Computed values

Formula & Symmetry & Functional & Calculated bandgap energy [eV] \\
\hline
Sc$_6$LiK$_5$Cl$_{12}$F$_{12}$ & P2$_1$ & HSE06 hybrid DFT & 6.03 \\
B$_4$AsP$_3$ & I$\bar{4}$2m & HSE06 hybrid DFT & 1.90 \\
Cu5TeCl3 & R3m & HSE06 hybrid DFT & 1.34 \\
Al$_3$GaP$_2$Se$_2$ & R3m & HSE06 hybrid DFT & 1.81 \\